crystal	space group	system	functional	result
Ag2CuTaTe4	P-42m	-	DFT-r2SCAN	D_calc 6.52 g cm⁻³; energy above the lowest-energy combination of other phases -6 meV/atom; atomization energy per atom 3.62 eV per atom
Sc4C2S	R-3m	-	r²SCAN+rVV10	incompressibility 101 GPa
Zr6Sb2N	C2/m	-	DFT-PBEsol	shear modulus μ 60 GPa; E 157 GPa
Sc5Sb4Se	Immm	-	DFT-r2SCAN	cell volume per atom 24.4 Å^3/atom
MgHgSi2As4	I-42m	-	r²SCAN+rVV10	shear modulus μ 31 GPa; E 80 GPa
Y2Fe3Al	R-3m	(0001) face	DFT-r2SCAN	vacuum work function 3.01 eV
CaNi8Co3(PO4)8	P1	-	r²SCAN+U	D_calc 4.15 g cm⁻³; energy above the lowest-energy combination of other phases 12 meV/atom
Sc6S5	C2/m	-	r²SCAN+rVV10	E_form -1.96 eV per atom
Sr2CuAl7	P-4m2	interstitial C	DFT-r2SCAN	binding energy Eb of one inserted C atom -1.19 eV; excess volume of the cell with one added C atom over the pristine cell 15.5 Å3; net cell magnetic moment change ΔM for one added C atom 0.00 μ_B
Mg4Cd2N	I41/amd	-	DFT-r2SCAN	incompressibility 64 GPa
Nd2ZnSb4	P-4m2	-	r²SCAN+rVV10	incompressibility 65 GPa
Ta2BS	P63/mmc	(0001) face, slab: large	RPBE	adsorption energy of NH calculated with the RPBE functional -1.31 eV; adsorption energy of NH2 calculated with the RPBE functional -0.96 eV; E_ads(NH) − E_ads(NH2) (RPBE) -0.35 eV
LiBa4Sb3O12	Im-3m	-	DFT-r2SCAN	net magnetic moment μ 0.00 μB per atom
ZnSnBi2	I-42d	(211) face	DFT-r2SCAN	surface energy 0.40 J m⁻²
LiSn2P3O10	P21/c	-	DFT-HSE06	cell volume per atom 16.1 Å^3/atom
Ag2MgGeTe4	I-42m	(101) face	DFT-r2SCAN	surface energy 0.29 J m⁻²